{"formula": "GaSb", "sg": "I4̄m2", "case": "(100) surface, 13.9-Å-thick slab", "xc": "PBE", "surface energy [J/m²]": 0.3}